Hf1 Mg1 N4 Ti1 Zn1 (space group P2/m), +2.4% biaxial strain in the (001) plane by GGA-PBEsol (remark: doubtful) -> ε∞ (isotropic average) 11.07, polarization-averaged long-wavelength refractive index 3.327
I1 O3 Rb1 (space group R3m), on the lattice of CsIO3 by AM05 -> ε∞ (isotropic average) 3.116, polarization-averaged long-wavelength refractive index 1.765, optical birefringence (extraordinary minus ordinary) -0.129
S4 Sc2 Sr1 (space group I422) by EV93 -> ε∞ (isotropic average) 4.944, polarization-averaged long-wavelength refractive index 2.223, optical birefringence (extraordinary minus ordinary) 0.247
Au1 Cu2 Se4 V1 (space group P-42m) by GGA-PBEsol (remark: doubtful) -> ε∞ (isotropic average) 9.374, polarization-averaged long-wavelength refractive index 3.062
orthorhombic MgSiN2, +2.4% uniaxial strain along [100], other dimensions held by r2SCAN+D3(BJ) -> ε∞ (isotropic average) 4.101, polarization-averaged long-wavelength refractive index 2.025
Cl3 Cs2 F1 H2 (space group Fmm2) by GGA-PBEsol -> ε∞ (isotropic average) 2.446, polarization-averaged long-wavelength refractive index 1.564
Ba1 Ca2 O3 S3 Zn3 (space group R3) by GGA-PBEsol -> ε∞ (isotropic average) 5.109, polarization-averaged long-wavelength refractive index 2.260, optical birefringence (extraordinary minus ordinary) -0.216
As1 Au2 Cs3 K1 P1 (space group Pm), +2% biaxial strain in the (001) plane by GGA-PBEsol (remark: doubtful) -> ε∞ (isotropic average) 7.369, polarization-averaged long-wavelength refractive index 2.715